Computed values

crystal  symmetry  system  lab value  functional  result
Sr₂MnSbO₆  #87  -  -  r2SCAN+U with the gap of HSE06, with independent particles  film's extinction coefficient k at 193 nm 0.85; film's refractive index n at 193 nm 2.37
Fe2B2O5  P-1  -  -  r2SCAN+U  formation energy -2.16 eV per atom
DyAgSi  P-62m  -  -  DFT (r2SCAN)  width of the hyperbolic range of photon energy 0.00 eV; chroma C* 2; lightness L* 73.8; redness a* 0.00; yellowness b* -2; share of sunlight that a flat surface absorbs 51 %
hetaerolite (ZnMn₂O₄)  -  start: r²SCAN  band gap 1.7 eV (spinel, p-type)  G0W0@r2SCAN  band gap by G0W0 from r2SCAN 2.55 eV; least direct gap within one spin by G0W0 from r2SCAN 2.64 eV; splitting of the conduction edge between the spins by G0W0 from r2SCAN 0.00 eV; splitting of the valence edge between the spins by G0W0 from r2SCAN 0.00 eV